compound, space group, case, theory, remark, result
amorphous InGaZnO4 of low density (5.53 g/cm³), -, "In atom (neighbours O at 2.03, 2.15, 2.15 and 2.31 Å; H at 1.81 Å; nearest metal Zn at 3.16 Å; 1.81 Å from the defect) at an O vacancy holding two H (charge 0; as two H on metals; the missing O was bonded to 2 In and 2 Zn; nearest metals In at 2.0 Å, Zn at 2.2 Å, In at 2.3 Å, Zn at 2.5 Å and Zn at 3.5 Å)", HSE06 on r²SCAN geometries, "such values missed their lab check, which had only other elements; a learned potential made the glass", ¹¹⁵In NMR quadrupolar coupling parameter C_Q -249 MHz; EFG tensor asymmetry 0.69
"In-Ga-Zn oxide (amorphous, 2:1:3 metal atomic ratio)", -, "O atom (bonded to 1 In and 3 Zn; 3.35 Å from the defect) at an O vacancy holding one H (charge -1; as H on metal; the missing O was bonded to 1 In, 2 Ga and 1 Zn; nearest metals Ga at 1.3 Å, In at 1.7 Å, Zn at 2.7 Å, Ga at 3.1 Å and Zn at 3.3 Å)", HSE06 on r²SCAN geometries, "such values missed their lab check; a learned potential made the glass; metals trap two of the electrons, and in HSE06 such forms are almost never as stable as charge +1", C_Q(¹⁷O) -3.31 MHz
otherwise H-covered Si(001)-2×1, -, "band of the rock of SiH3 bonded to Si (2 modes per cell) at the reacting site after the step Si2H6(g) → SiH3* + SiH3* (at neighbouring atoms of two dimers in one row (bare Si and bare Ge)), 2.4 nm² cell", r²SCAN+rVV10, the product may have lower forms, ν̃_harm of the band's lowest-wavenumber component 515 cm^-1; highest harmonic frequency in the band 527 cm^-1
isolated neutral F–Co diatomic system, -, "lowest electronic state found, relative to the separate atoms", scalar-relativistic CCSD(T), not checked against measurements, interatomic potential at 0.9 Å 49.52 eV; interatomic potential at 1 Å 28.10 eV; interatomic potential at 1.1 Å 14.56 eV; interatomic potential at 1.2 Å 6.289 eV; interatomic potential at 1.3 Å 1.355 eV; interatomic potential at 1.4 Å -1.465 eV
H₂S on an initially clean (110) surface of In₀.₅Ga₀.₅As, -, "coverage 0.69 per nm², intact", ωB97M-V//r²SCAN+rVV10, the same calculation in r2SCAN+rVV10 missed its lab check; the alloy is an ordered stand-in, "energy of adsorption, negative when adsorption is favorable -0.72 eV"
gaseous Mo(CO)4(OH2), -, name: aquatetracarbonylmolybdenum, ωB97X-D3(BJ), -, shortest centre–ligand Mo–C bond distance 1.917 Å; largest Mo–C separation between centre and ligand 2.040 Å; centre-to-ligand Mo–O distance 2.297 Å; smallest angle between two Mo–C bonds at the same Mo atom 86 deg; largest C–Mo–C bond angle 170 deg; narrowest C–Mo–O angle 94 deg
amorphous In-Zn-O with In:Zn = 1:3, -, "Zn atom (neighbours O at 1.91, 1.93, 1.95 and 1.97 Å; nearest metal Zn at 2.78 Å; 2.51 Å from the defect) at interstitial H (charge +1; as a hydroxyl; nearest metals Zn at 2.4 Å, Zn at 2.5 Å, Zn at 2.5 Å, Zn at 2.5 Å and In at 2.6 Å)", r²SCAN, such values missed their lab check; a learned potential made the glass, ⁶⁷Zn quadrupolar coupling constant C_Q 12.5 MHz; EFG tensor asymmetry 0.53
"ZrO₂:Ce (Pca2₁, Ce on 6.25% of cation sites)", -, "clamped to the polar phase's (001) plane at -3% biaxial strain, in its own lowest orientation, one quasi-random Zr30Ce2O64 cell", PBEsol, not checked against measurements, ΔE relative to the polar Pca2_1 film -59.0 meV per formula unit
CH₃C(C)OH* dissociation to CH₂C(C)OH* + H* at the (111) surface of copper, -, -, optB88-vdW//rev-vdW-DF2, the same calculation in rev-vdW-DF2 missed its lab check, activation barrier relative to the adsorbed reactant 1.75 eV
bare (0001) surface of α-Al₂O₃, -, "surface O atom (bonded to 2 Al, and to Si of the adsorbate; 0.4 Å above the adsorbate-free surface's top heavy atom) beside intact adsorbed SiHCl3, coverage 0.73 per nm²", r²SCAN+rVV10, "at best metastable, as a reacted form is lower; a bond of the surface opens", smallest bonded O–Al distance 1.84 Å; largest bond length d(O–Al) 2.05 Å; O–Si(ads) bond length 1.67 Å
transition state 2 for aqueous-phase rupture of the Ga–N bond by HF plus H₃O⁺ in a Ga(OH)₂(H₂O)-NHGa(OH)₂(H₂O) cluster representing GaN, -, "3 further explicit waters, etchant at 1 mol/L, its parts already together, a path on which the metal first binds the new group; at this point: Ga-N breaks", ωB97M-V/SMD//B3LYP-D4, -, Ga–N(leaving group) Wiberg bond index 0.11; central Ga atomic charge (IAO) 1.44 e; leaving-nitrogen IAO charge -0.99 e
CO₂(a) → CO(a) + O(a) on the Rh(111) surface with a preadsorbed oxygen density of 6.0 atoms/nm², -, 1.01 nm² cell, r²SCAN+rVV10//rev-vdW-DF2, not checked against measurements; the slab's lower magnetic state isn't used, reaction energy with each species adsorbed separately -0.23 eV
"Mn-substituted Pbca HfO₂ (antipolar orthorhombic), Mn/(all cations) = 6.25%, compensating O vacancy site fraction = 3.12%", -, "stress-free, one quasi-random Hf30Mn2O62 cell", r²SCAN, not checked against measurements, shortest axis of the pseudocubic unit cell 4.998 Å; b_pc (a_pc ≤ b_pc ≤ c_pc) 5.086 Å; length of the longest pseudocubic cell edge 5.227 Å
gas-phase dissociative electron attachment e⁻ + CF2=CFCH=CH2 → CH2CCFCF2⁻ + H, -, "parent molecule: 1,1,2-trifluoro-1,3-butadiene", ωB97M-V//ωB97X-D3(BJ), not checked against measurements, thermodynamic energy threshold E_thr at 0 K 3.01 eV
one added water molecule (whole or as two hydroxyls) in amorphous In-Ga oxide (In:Ga = 2:1), -, "at a site beside a void where it rests at charge 0 as two hydroxyls, with O bonded to Ga at 1.88 Å, Ga at 1.98 Å, and O bonded to In at 2.14 Å, In at 2.20 Å", HISS, "a learned potential made the glass; not checked against measurements, and a related check on crystals missed; one site in one model", reaction energy for dissociation of the molecule into two hydroxyls -0.13 eV
gas-phase reaction TiCp2Cl2 → TiCpCl2 + Cp, -, -, ωB97M-V//PBE0-D3(BJ), "not checked against measurements; unsure, as CCSD(T) disagrees", bond dissociation enthalpy (BDE) at 298 K 213.8 kJ/mol; reaction free energy at 298 K and 1 bar 145 kJ/mol; reaction free energy at 500 K and 1 bar 100 kJ/mol; reaction free energy at 700 K and 1 bar 55 kJ/mol
polar orthorhombic (Pca21) Hf₀.₅Zr₀.₅O₂, -, "(111) film at -1% biaxial strain, one quasi-random Hf16Zr16O64 cell, lowest unconstrained path found for polarization reversal in 32 formula units", HSE06 on r²SCAN+rVV10 geometries, not checked against measurements, switching barrier E_b 41.4 meV per formula unit
monoclinic hafnium dioxide, -, "Ni diffusing interstitially, path: the lowest for long-range travel within one plane, charge 0", PBEsol, not checked against measurements, "lowest eigenvalue of the saddle-point elastic dipole tensor relative to the orientation-averaged ground state (positive for lattice expansion) 0.4 eV; ΔP_2 (ΔP_1 ≤ ΔP_2 ≤ ΔP_3), principal values of the saddle-point elastic dipole minus the orientation-averaged ground-state dipole, positive = expansive 13.3 eV; largest eigenvalue of ΔP_ij = P_ij(saddle) − ⟨P_ij(ground state)⟩ averaged over orientations (positive for lattice expansion) 14.6 eV"
gaseous PdCl2, -, -, r²SCAN-D4//PBE0-D3(BJ), spin-orbit coupling is treated only roughly; the program warned about an electronic state, triplet → BS singlet spin-state energy ΔE 15.1 kJ/mol
amorphous In-Ga oxide (In:Ga = 1:2), -, "In atom (neighbours O at 2.08, 2.10, 2.11, 2.14 and 2.25 Å; nearest metal Ga at 2.98 Å; 4.78 Å from the defect) at an O vacancy holding two H (charge +1; as H2; the missing O was bonded to 4 Ga; nearest metals Ga at 1.9 Å, Ga at 2.2 Å, Ga at 2.3 Å, Ga at 2.3 Å and Ga at 3.3 Å)", LAK on r²SCAN geometries, not checked against measurements; a learned potential made the glass; the isotropic part lacks core polarization; this form is never the stable one in HSE06, A_iso(¹¹⁵In) 90.0 MHz; A_min(¹¹⁵In) (hyperfine principal value of smallest magnitude) 87.0 MHz; ¹¹⁵In hyperfine coupling tensor principal component (intermediate in magnitude) 87.0 MHz; principal ¹¹⁵In hyperfine coupling constant of greatest magnitude 95.0 MHz
methylated amorphous SiO₂ with 2.8 × 10¹⁴ Si-CH₃/cm² and 1.4 × 10¹⁴ OH/cm² (SiOCH model), -, "reaction C-H* + RuO4 → C-(RuO4·H)* at a full inhibitor layer of 1,3-dimethylimidazol-2-ylidene (bound by IMe + H* → C5H9N2*; 0.7 per nm²), 1.45 nm² cell", optB88-vdW//r²SCAN+rVV10, not checked against measurements; one patch of a glass that a learned potential made; the slab may have a lower form, ΔE_rxn (separated reactants → adsorbed products) -0.81 eV
gas-phase release of a singly charged hydrogen cation from As₂H₄⁺ to form AsH₂AsH, -, parent molecule: diarsane, ωB97M-V//ωB97X-D3(BJ), not checked against measurements, ΔE_diss(0 K) 7.74 eV
gas-phase reaction SnCl3(OSiH3) → SnCl3 + OSiH3, -, -, PBE0-D3(BJ), not checked against measurements, bond dissociation enthalpy (BDE) at 298 K 350.7 kJ/mol; entropy of reaction at 298 K and 1 bar 161 J/(mol K)
TaN (tantalum mononitride), Fm3̄m, "random distribution of nitrogen vacancies, 5.8 per 100 lattice sites, or 12% of the N sites", LDA on PBEsol geometries, the perfect host distorts too, N(E_F) 0.33 states/(eV atom)
bond-breaking step that turns adsorbed CH₃NH into adsorbed CH₃N plus hydrogen adatom on Al/Sc-terminated Al₃Sc(111), -, -, optB88-vdW//rev-vdW-DF2, not checked against measurements, reaction energy with each species adsorbed separately -0.77 eV
gas-phase dissociation CuCp(NMe3)⁺ → CuCp + NMe3⁺, -, -, ωB97M-V//ωB97X-D3(BJ), not checked against measurements, ΔE_diss(0 K) 2.56 eV
amorphous In-Ga oxide (In:Ga = 1:1), -, defect-free, r²SCAN, "such values missed their lab check, which had only other elements; a learned potential made the glass", "site- and sample-averaged magnitude of the quadrupolar coupling C_Q for ¹¹⁵In (4 quenched samples) 216 MHz; mean absolute C_Q(¹¹⁵In), min. of 4 quenched samples 212 MHz; largest site-averaged ¹¹⁵In C_Q magnitude among 4 quenched models 219 MHz; scatter (1σ) of the mean size of the quadrupole coupling C_Q of ¹¹⁵In (over 4 quenched samples) 3 MHz"
a free-standing (001) film of 6 cation layers cut from anatase (I41/amd) TiO2, -, "2×2 cell, with 3 HF taken up on each face per 57 Å² cell", r²SCAN+rVV10, not checked against measurements, average bond length d of surface F atoms with 1 cation neighbor 1.84 Å; average partial charge (Bader) on surface F attached to 1 cation -0.69 e; mean bond length of surface fluorine with 2 cation neighbours 2.02 Å; average q_Bader of surface F bound to 2 cations -0.76 e; mean bond length of surface oxygen with 2 cation neighbours 1.82 Å; average q_Bader of surface O bound to 2 cations -1.07 e
silicon vacancy near the interface between SiO₂ and Si₀.₇₅Ge₀.₂₅(001) strained to the Si lattice, -, "4.8 Å into the Si0.75Ge0.25 from interface 2, at a site bonded to 1 Ge + 3 Si, Fermi level at the VBM of Si0.75Ge0.25, against Si", HISS, one site in one model; a nearby site is lower; a lower state of another sort isn't counted; includes a wider rearrangement of the stack; not checked against measurements, formation energy of the -2 charge state 5.94 eV
a parallel bilayer of MoSe2 on WSe2 sliding from AbA BcB to AbA CaC stacking, -, "sites lettered from the bottom, anions in capitals, strained to a common lattice", LDA, not checked against measurements; the LDA lacks long-range dispersion, interlayer binding energy (in AbA BcB stacking) 12.90 meV/Å²
"surface-fluorinated β-Ga₂O₃(010), 11.6 F nm⁻²", -, "reaction Ga(SCH3)2* + F* → Ga vacancy + GaF(SCH3)2(g) at a top Ga atom (originally bonded to 3 F and 2 O), 1.37 nm² cell", rev-vdW-DF2//r²SCAN+rVV10, "not checked against measurements; a state may be metastable; the surface is metastable, as it has a lower form", desorption energy of the etching product 4.68 eV
an extra O atom in amorphous Ta50C25N25, -, "in one cell, at the highest saddle of the easiest endless path, with nearby atoms Ta 1.94, Ta 2.16, Ta 2.17 Å away, without zero-point energy", r²SCAN, not checked against measurements; for H in metallic glasses such barriers are mostly above the measured ones; a learned potential made the glass, E_a per atom for permeation from triplet O₂(g) -1.67 eV